FeOF (space group No. 84) / r²SCAN+U / volume 10.9 Å³ per atom
Ca₃GaAs₃ (space group No. 62) / r²SCAN / volume 24.6 Å³ per atom